DFT results

Crystal & System & Theory & Remark & Lower-bound log₁₀ uptake-rate ratio, TiN(100)/SiO$_{2}$, at 150 °C & Upper limit of the common logarithm of the ratio of the uptake rate on the (100) surface of TiN to that on SiO$_{2}$ at 150 °C \\
\hline
bare (100) face of TiN vs. amorphous SiO$_{2}$ with 4.1 OH per nm² & initial uptake of bis(tert-butylimido)bis(dimethylamido)molybdenum after the inhibitor acetic acid (100 Pa; a full layer wherever it stays), gas-phase precursor at a pressure of 10 Pa & transition-state theory on optB88-vdW//r²SCAN+rVV10 (no better than guessing on published processes) & r2SCAN+rVV10 missed its lab check on sticking probabilities; first steps on ideal surfaces, not a film's selectivity; one patch of a glass that a learned potential made; the limits are for a further step that takes 1 s or no time; the slab has a lower form; this approach missed its lab check on selectivity; uptake on SiO2 is rough; uptake on TiN(100) is rough & -44.7 & -39.2 \\